When orthorhombic Pt3In3Sn2 (Pmm2, #25) ((100)-plane biaxial strain: -0.5%) is calculated with PBE (remark: doubtful: the k-mesh, or the interpolation on it, may be too coarse), the longest In bond length in the first coordination shell is 3.204 angstrom and the lattice strain perpendicular to the (100) planes is 0.538 %.

We ran PBE on triclinic Sc2AlIn3N6 (P1, #1) ((010)-plane biaxial strain: +0.75%) and found that its longest In bond length in the first coordination shell is 2.229 angstrom and its lattice strain perpendicular to the (010) planes is -0.707 %.

We ran PBE on monoclinic In4NPAs2 (Cm, #8) ((001)-plane biaxial strain: -1%) and found that its longest In bond length in the first coordination shell is 2.750 angstrom and its lattice strain perpendicular to the (001) planes is 1.002 %.

When orthorhombic ordered In0.5Al0.5N (Pmn21, #31) (at p = 3 GPa) is calculated with PBE, the longest In bond length in the first coordination shell is 2.182 angstrom and the relative change in volume ΔV/V0 is -1.888 %.